BaNi (space group No. 194); r2SCAN+rVV10 (remark: doubtful); mean Fermi velocity ⟨vF⟩: 2.520 10⁵ m/s
CaAg2GaS4 (space group No. 121); MACE-MPA-0 (machine-learned potential); GH: 19.19 GPa; modulus of elasticity (Hill average): 51.35 GPa; elastic stiffness coefficient c11: 98.38 GPa; elastic stiffness coefficient c12: 54.98 GPa; elastic stiffness coefficient c13: 27.78 GPa; elastic stiffness coefficient c33: 73.01 GPa
SrMgAsBr (space group No. 129); MACE-MPA-0 (machine-learned potential); atomic volume: 28 A^3/atom
MgPb2I6 (space group C2/m); r2SCAN+rVV10; atomic volume: 40 A^3/atom